{"compound": "TeI", "system": "atomically thin sheet, +1.5% equibiaxial in-plane strain", "method": "HSE06@PBE", "electron affinity [eV]": 4.4}
{"compound": "Sn2Si4CGe5", "space_group": "Cm", "method": "PET-MAD-S 1.6 (machine-learned potential)", "shear modulus (Hill average) [GPa]": 43.57, "Young's modulus (Hill average) [GPa]": 109.8, "Poisson's ratio (Hill average)": 0.260, "Vickers hardness (empirical estimate) [GPa]": 6.580, "longitudinal speed of sound in a polycrystal [km/s]": 5.350, "transverse speed of sound in a polycrystal [km/s]": 3.045}
{"compound": "molybdenum vanadium sulfide MoVS₄", "system": "atomically thin sheet, lattice parameters set to HfVS₄ values", "method": "PBEsol", "density of states within about 0.2 eV of the Fermi level [states/eV per atom]": 0.689, "spin polarisation near the Fermi level [%]": -8.55, "largest spin moment on one atom [μB]": 0.585}
{"compound": "TiSiC₂", "space_group": "P3m1", "system": "biaxially strained by +1.5% in the (0001) plane, cell otherwise fixed", "method": "PBE+D2", "hole mass (harmonic mean over directions) [m_e]": 0.420, "energy relative to the unstrained cell [meV/atom]": 7.182, "mean in-plane stress, positive in tension [GPa]": 6.666}